Simulation summary

Cu2HgIn2Se3S2 (Cm)
functional: DFT (PBEsol)
polycrystalline transverse sound velocity: 1.889 km/s
θ_D from elastic constants: 220.7 K

BaTeSe2 (P4mm, No. 99)
functional: BEEF-vdW
remark: doubtful: the k-points may have missed a band edge, or a crossing of bands
near-Fermi-level density of states (DOS, window half-width ≈ 0.2 eV): 0.032 states/eV per atom